First-principles data

r2SCAN-D4//ωB97X-D3(BJ) run on gas-phase DEA reaction WO2H2 + e⁻ → WO2H⁻ + H (remark: not checked against measurements; a ground state's spin is unsure) finished: thermochemical threshold energy at 0 K = 1.35 eV
ωB97M-V//ωB97X-D3(BJ) run on gas-phase CO⁺ formation via e⁻ + SiH2(CO) → SiH2 + CO⁺ + 2e⁻ (remark: not checked against measurements) finished: thermochemical threshold energy at 0 K = 15.16 eV
CCSD(T)//ωB97X-D3(BJ) run on the gas-phase dissociative ionization e⁻ + RuF2Cl2 → RuFCl2⁺ + F + 2 e⁻ (remark: not checked against measurements; some of this molecule's thresholds have a large triples correction; a ground state's spin is unsure) finished: thermochemical threshold energy at 0 K = 12.97 eV
B2GP-PLYP-D3(BJ)//ωB97X-D3(BJ) run on gas-phase dissociative electron attachment e⁻ + TiCpMe2 → TiMe2⁻ + Cp (remark: not checked against measurements) finished: thermochemical threshold energy at 0 K = 3.85 eV
CCSD(T)//ωB97X-D3(BJ) run on the gas-phase dissociative electron attachment e⁻ + EtCpH → C6H7 (SMILES [CH2]C1=CC=CC1) + CH3⁻, parent molecule: 1-ethylcyclopentadiene (remark: not checked against measurements) finished: thermochemical threshold energy at 0 K = 2.92 eV
r2SCAN-D4//ωB97X-D3(BJ) run on gas-phase ion-pair formation e⁻ + tBuCl → CH3CClCH3⁺ + CH3⁻ + e⁻, parent molecule: tert-butyl chloride (remark: not checked against measurements) finished: thermochemical threshold energy at 0 K = 10.64 eV
PBE0-D3(BJ)//ωB97X-D3(BJ) run on gas-phase dissociative ionization e⁻ + GeMe2F → GeMeF + CH3⁺ + 2 e⁻ (remark: not checked against measurements) finished: thermochemical threshold energy at 0 K = 11.70 eV
ωB97M-V//ωB97X-D3(BJ) run on gas-phase dissociative ionization e⁻ + OEt → MeCHO + H⁺ + 2 e⁻, parent molecule: ethoxyl radical (remark: not checked against measurements; a structure keeps a stray imaginary mode) finished: thermochemical threshold energy at 0 K = 14.17 eV
PBE0-D3(BJ)//ωB97X-D3(BJ) run on TeF3⁺ + O + 2e⁻ channel in electron ionization of gaseous TeOF3 (remark: not checked against measurements) finished: thermochemical threshold energy at 0 K = 11.45 eV
ωB97M-V//ωB97X-D3(BJ) run on MoI⁺ + I + 2e⁻ channel in electron ionization of gaseous MoI2 (remark: not checked against measurements; includes a large, rough spin-orbit shift) finished: thermochemical threshold energy at 0 K = 10.31 eV
PBE0-D3(BJ)//ωB97X-D3(BJ) run on negative-ion formation pathway P(OH) + e⁻ → OH⁻ + P in the gas phase (remark: not checked against measurements) finished: thermochemical threshold energy at 0 K = 2.18 eV
r2SCAN-D4//ωB97X-D3(BJ) run on AlI2⁺ + F + 2e⁻ channel in electron ionization of gaseous AlFI2 (remark: not checked against measurements) finished: thermochemical threshold energy at 0 K = 13.61 eV
PBE0-D3(BJ)//ωB97X-D3(BJ) run on gas-phase ion-pair formation e⁻ + MgEt(OH) → MgEt⁺ + OH⁻ + e⁻ (remark: not checked against measurements) finished: thermochemical threshold energy at 0 K = 9.37 eV
r2SCAN-D4//ωB97X-D3(BJ) run on gas-phase electron-impact dissociative ionization InCl(PH3) + e⁻ → Cl⁺ + In(PH3) + 2e⁻ (remark: not checked against measurements) finished: thermochemical threshold energy at 0 K = 17.47 eV
CCSD(T)//ωB97X-D3(BJ) run on the gas-phase dissociative electron attachment e⁻ + GaMe2(NSi2H6) → GaMe2 + NSi2H6⁻ (remark: not checked against measurements) finished: thermochemical threshold energy at 0 K = 1.43 eV
r2SCAN-D4//ωB97X-D3(BJ) run on gas-phase ion-pair formation e⁻ + VO(OMe)2 → V(OMe)2⁺ + O⁻ + e⁻ (remark: not checked against measurements) finished: thermochemical threshold energy at 0 K = 12.09 eV
CCSD(T)//ωB97X-D3(BJ) run on electron-impact fragmentation of SiF3(OH) gas into the cation SiF2(OH)⁺ and the atomic anion F⁻ (remark: not checked against measurements) finished: thermochemical threshold energy at 0 K = 11.95 eV
PBE0-D3(BJ)//ωB97X-D3(BJ) run on gas-phase dissociative electron attachment e⁻ + BMe2(OtBu) → BMe2⁻ + OtBu (remark: not checked against measurements) finished: thermochemical threshold energy at 0 K = 5.66 eV
r2SCAN-D4//ωB97X-D3(BJ) run on gas-phase dissociative electron attachment e⁻ + Si(OMe)3(OAc) → Si(OMe)3 + OAc⁻ (remark: not checked against measurements) finished: thermochemical threshold energy at 0 K = 2.04 eV
ωB97M-V//ωB97X-D3(BJ) run on the gas-phase dissociative electron attachment e⁻ + C6H5Cl → Ph⁻ + Cl, parent molecule: chlorobenzene (remark: not checked against measurements) finished: thermochemical threshold energy at 0 K = 3.09 eV
PBE0-D3(BJ)//ωB97X-D3(BJ) run on gas-phase ion-pair formation e⁻ + Sn(O)Me → SnMe⁺ + O⁻ + e⁻ (remark: not checked against measurements) finished: thermochemical threshold energy at 0 K = 9.06 eV
CCSD(T)//ωB97X-D3(BJ) run on gas-phase negative ion formation via e⁻ + ScOF → ScO + F⁻ (remark: not checked against measurements) finished: thermochemical threshold energy at 0 K = 2.70 eV
B2GP-PLYP-D3(BJ)//ωB97X-D3(BJ) run on the gas-phase dissociative ionization e⁻ + SnHCl2 → SnCl2⁺ + H + 2 e⁻ (remark: not checked against measurements) finished: thermochemical threshold energy at 0 K = 10.86 eV
PBE0-D3(BJ)//ωB97X-D3(BJ) run on gas-phase dissociative ionization e⁻ + ZnH(OSiMe3) → ZnH + OSiMe3⁺ (rearranged) + 2 e⁻ (remark: not checked against measurements) finished: thermochemical threshold energy at 0 K = 10.42 eV
CCSD(T)//ωB97X-D3(BJ) run on electron-impact fragmentation of C2F5 gas into the cation CF3CF⁺ and the atomic anion F⁻, parent molecule: pentafluoroethyl radical (remark: not checked against measurements) finished: thermochemical threshold energy at 0 K = 11.82 eV
ωB97M-V//ωB97X-D3(BJ) run on gas-phase ion-pair formation e⁻ + BCl(NEtMe) → BCl⁻ + NEtMe⁺ (rearranged) + e⁻ (remark: not checked against measurements) finished: thermochemical threshold energy at 0 K = 8.84 eV
PBE0-D3(BJ)//ωB97X-D3(BJ) run on dissociative electron attachment to gas-phase In(NCO)3 forming NCO⁻ and In(NCO)2 (remark: not checked against measurements) finished: thermochemical threshold energy at 0 K = 0.02 eV
ωB97M-V//ωB97X-D3(BJ) run on SbFCl⁺ + F + 2e⁻ channel in electron ionization of gaseous SbF2Cl (remark: not checked against measurements) finished: thermochemical threshold energy at 0 K = 13.23 eV
ωB97M-V//ωB97X-D3(BJ) run on the gas-phase dissociative ionization e⁻ + LaOF → LaO⁺ + F + 2 e⁻ (remark: not checked against measurements) finished: thermochemical threshold energy at 0 K = 11.32 eV
ωB97M-V//ωB97X-D3(BJ) run on gas-phase dissociative electron attachment e⁻ + GaMe(O2CH) → GaMe + O2CH⁻ (remark: not checked against measurements) finished: thermochemical threshold energy at 0 K = -0.36 eV
PBE0-D3(BJ)//ωB97X-D3(BJ) run on electron-induced heterolytic cleavage CHF2CF2CH2F → CHF2CF2CH2⁺ + F⁻ with isomerization of the cation in the gas phase, parent molecule: 1,1,2,2,3-pentafluoropropane (remark: not checked against measurements) finished: thermochemical threshold energy at 0 K = 9.22 eV
PBE0-D3(BJ)//ωB97X-D3(BJ) run on gas-phase dissociative ionization e⁻ + WO(NMe2) → W(NMe2)⁺ + O + 2 e⁻ (remark: not checked against measurements) finished: thermochemical threshold energy at 0 K = 13.51 eV